amorphous In2O3, O atom (bonded to 4 In; 3.91 Å from the defect) at interstitial H (charge +1; as a hydroxyl; nearest metals In at 2.5 Å, In at 2.6 Å, In at 2.7 Å, In at 2.8 Å and In at 2.9 Å)
functional: HSE06 on r2SCAN geometries
remark: such values missed their lab check; a learned potential made the glass; the sign means little, as η is near 1
quadrupole coupling C_Q of ¹⁷O: -1.49 MHz

the aqueous equilibrium [Ru(C2H3O2)2(H2O)4]⁺ ⇌ [Ru(C2H3O2)2(OH)(H2O)3] + H⁺, ligand, in any protonation state: acetate
functional: ωB97M-V/SMD//B3LYP-D4 with 12 explicit outer waters
remark: this method missed its lab check; the method's mean absolute error on like measurements is 1.6 log units
pKa at 25 °C: 3.4
standard Gibbs energy of reaction at 25 °C: 19.5 kJ/mol

H interstitial near the SiO2/4H-SiC(11-20) interface, 6.8 Å into the 4H-SiC from interface 1, bonded to 1 C + 1 Si at charge +1, bonded to 4 Si at charge -1
functional: HISS
remark: one site in one model; shallow levels aren't counted; its depth differs with its charge
stable charge with the Fermi level at the VBM of 4H-SiC: 1 e
stable charge with the Fermi level at the CBM of 4H-SiC: -1 e

amorphous Ga-Zn oxide (Ga:Zn = 1:2), Ga atom (bonded to 4 O; 3.45 Å from the defect) at an O vacancy holding two H (charge +2; as one H on metal and a hydroxyl; the missing O was bonded to 1 Ga and 3 Zn; nearest metals Ga at 1.7 Å, Zn at 2.1 Å, Zn at 2.3 Å, Zn at 2.9 Å and Ga at 3.4 Å)
functional: r²SCAN
remark: not checked against measurements; a learned potential made the glass; without the cell's charged background, about 0.2 eV higher per unit of positive charge; with the core hole its sign may differ
initial-state Ga 1s binding-energy shift (relative to its element's mean in the defect-free film): -0.03 eV
initial-state Ga 1s binding-energy shift (relative to the same atom without the defect): 0.16 eV

the reaction NH3* → NH2* + H* on Al-terminated NiAl(100)
functional: rev-vdW-DF2
N-H distance in the transition state (breaking bond): 1.52 Å
magnitude of the transition state's imaginary frequency (rigid slab): 1284 cm-1
net Bader charge on the adsorbate in the transition state: -0.88 e
zero-point correction to the forward barrier: -0.22 eV

oxidation of the Si-Si bond of Si(OH)F-Si by peracetic acid with HF in water, on an edge of a ten-atom silicon cage capped with H as on a (100) face (cluster model), 3 further explicit waters, etchant at 1 mol/L, its parts already together, multistep oxidation
functional: PBE0-D3(BJ)/SMD//B3LYP-D4
remark: this method missed its lab check
Gibbs energy barrier at 25 °C (largest rise from the reactants or any minimum reached first): 51.5 kJ/mol
log10 of the Eyring rate per bond in s⁻¹ (25 °C, 1 mol/L of preassociated etchant): 3.8

amorphous In-Ga-Zn oxide (In:Ga:Zn = 5:1:6), Ga atom (bonded to 4 O; 2.67 Å from the defect) at interstitial H (charge +1; as a hydroxyl; nearest metals Zn at 2.4 Å, Zn at 2.4 Å, In at 2.6 Å, Ga at 2.7 Å and In at 2.9 Å)
functional: r²SCAN
remark: not checked against measurements; a learned potential made the glass; without the cell's charged background, about 0.2 eV higher per unit of positive charge; with the core hole its sign may differ
initial-state Ga 1s binding-energy shift (relative to its element's mean in the defect-free film): 0.14 eV
initial-state Ga 1s binding-energy shift (relative to the same atom without the defect): 0.17 eV

Mo(110) with half a monolayer of O adsorbed at three-fold hollows in a (2×1) pattern, surface Mo atom (bonded to O, H and 10 Mo; 1.2 Å below the adsorbate-free surface's top heavy atom) beside the adsorbed product of the step SiH3(NiPr2) → SiH3* + NiPr2*, coverage 0.89 per nm²
functional: RPBE ΔSCF on r2SCAN+rVV10 geometries
remark: its lab check passed, but had no case like this; the product may have lower forms
core-level Mo 3d5/2 binding energy (from the Fermi level, calibrated to one measured line): 227.94 eV
core-level Mo 3d5/2 binding-energy shift (relative to the substrate's own line): 0.04 eV

gas-phase protolysis TiCpCl2F + HF → TiCpClF2 + HCl
functional: CCSD(T)//ωB97X-D3(BJ)
remark: the same calculation in ωB97M-V missed its lab check on transition metals' reaction enthalpies
reaction enthalpy at 298 K: -10.3 kJ/mol

(100) silicon with a 2×1 dimer reconstruction and every dimer atom singly H-terminated, etch step (*Si)2(*SiH)SiH + OH(g) → (*Si)2(*SiH)Si• + H2O(g) (OH• taking H), 1.18 nm² cell
functional: rev-vdW-DF2//r2SCAN+rVV10
remark: not checked against measurements
reaction energy (from the separated reactants to the separated products): -1.93 eV
reaction energy (from the separated reactants to the adsorbed products, before desorption): -2.17 eV
desorption energy of the gaseous product: 0.24 eV

overall reaction WCl6(g) + 2NH3(g) = W(s) + N2(g) + 6HCl(g)
functional: ωB97M-V with measured sublimation enthalpies
remark: this method missed its lab check
reaction enthalpy at 298 K: 0.65 eV

sapphire (aluminum oxide), point defect P_i, charge -1, no free-carrier scattering, 1e20 defects/cm³, 300 K, relaxation-time approximation
functional: r2SCAN + T-matrix and Boltzmann transport
remark: this method missed its lab check on dopants that give free carriers; the defect's scattering is probably a little low
phonon frequency (below which 50% of the heat is carried): 3.6 THz
phonon mean free path (below which 50% of the heat is carried): 43 nm

one In atom on free-standing pristine monolayer h-BN, at 4% biaxial tension, where it lands
functional: r2SCAN+rVV10
remark: this method missed its lab check
distance from the sheet's mid-plane: 2.88 Å

H2 adsorbed on bare Cu(100), coverage 0.99 per nm², intact
functional: RPBE
remark: the same calculation in r2SCAN+rVV10 missed its lab check
adsorption energy (negative if bound): -0.01 eV

rutile germania (P42/mnm), point defect Ta_Ge, net spin 0 μB at charge +1 and 1 μB at charge 0
functional: r²SCAN
remark: one charge would lose its carrier to a band; such values missed their lab check
relaxation energy (charge +1, from the geometry of charge 0): 0.72 eV
Huang Rhys factor (charge +1, from the geometry of charge 0): 10
effective phonon energy (charge +1, along the +1/0 configuration coordinate): 60 meV
effective phonon energy (charge 0, along the +1/0 configuration coordinate): 57 meV
emission width at 0 K (hole capture at charge 0): 0.55 eV

amorphous In-Zn oxide (In:Zn = 1:5), O atom (bonded to 1 In and 3 Zn; 3.00 Å from the defect) at an O vacancy holding one H (charge -1; as H on metal; the missing O was bonded to 1 In and 3 Zn; nearest metals Zn at 1.9 Å, Zn at 2.0 Å, Zn at 2.1 Å, In at 2.6 Å and Zn at 3.1 Å)
functional: LAK on r2SCAN geometries
remark: such values missed their lab check; a learned potential made the glass; metals trap two of the electrons, and in HSE06 such forms are almost never as stable as charge +1
quadrupole coupling C_Q of ¹⁷O: 2.26 MHz